Computed values

r2SCAN+DMFT at 600 K with a fixed double counting predicts that triclinic Ga2Mn (P-1, #2) (double counting: fixed, bands: r2scan, kelvin: 600) has a share of the density of states projected onto magnetic ions at the poorer gap edge in dynamical mean-field theory (0 if there is no gap or a wide band sets it) of 0.00 % and a mean persistent Mn moment (DMFT) of 2.43 Bohr magnetons.
HSE06 with spin-orbit coupling predicts that Ba2Ca2Sb2O (I4/mmm) has a computed band gap of 0.71 eV.